compound, system, theory, remark, shortest adsorbate–surface N–In distance [angstrom], shortest adsorbate–surface Si–O distance [angstrom], smallest H-acceptor separation among adsorbate-donated N-H···F hydrogen bonds [angstrom], maximum change in Si–N bond length upon adsorption [angstrom], maximum change in Si–H bond length upon adsorption [angstrom], maximum change in C–N bond length upon adsorption [angstrom]
"SiH2(NHtBu)2 adsorbed on fluorinated bixbyite In2O3(111), with 3.4 bridging F per nm²", molecularly adsorbed at 0.56 per nm², r2SCAN+rVV10, "at best metastable, as a reacted form is lower in r2SCAN+rVV10", 2.30, 1.73, 2.12, 0.145, 0.103, 0.037